{"compound": "a free-standing (001) film of 6 cation layers cut from antipolar orthorhombic (Pbca) Hf0.5Zr0.5O2", "system": "indexed on a 10.0 × 5.2 × 5.1 Å cell, Hf and Zr in alternate planes, bare, doped with 1 Sr for Hf and 1 O vacancy per 53 Å² cell, dopants in the outermost cation layer", "method": "r2SCAN+rVV10", "remark": "not checked against measurements", "mean change on doping in the bond vectors of cation layer 1 (counted from the face near the dopants) [Å]": 0.74, "mean change on doping in the bond vectors of cation layer 2 (counted from the face near the dopants) [Å]": 0.30, "mean change on doping in the bond vectors of cation layer 3 (counted from the face near the dopants) [Å]": 0.08, "mean change on doping in the bond vectors of cation layer 4 (counted from the face near the dopants) [Å]": 0.04, "mean change on doping in the bond vectors of cation layer 5 (counted from the face near the dopants) [Å]": 0.02, "mean change on doping in the bond vectors of cation layer 6 (counted from the face near the dopants) [Å]": 0.02}
{"compound": "free-standing wurtzite (P6_3mc) ZnO(101̄0) slab with 6 cation layers", "system": "bare 2×1 supercell of 34 Å² with 1 Be substituting for Zn, dopants at mid-film", "method": "r2SCAN+rVV10", "remark": "not checked against measurements", "mean change on doping in the bond vectors of cation layer 1 (counted from the surface, mean of both faces) [Å]": 0.04, "mean change on doping in the bond vectors of cation layer 2 (counted from the surface, mean of both faces) [Å]": 0.06, "mean change on doping in the bond vectors of cation layer 3 (counted from the surface, mean of both faces) [Å]": 0.13}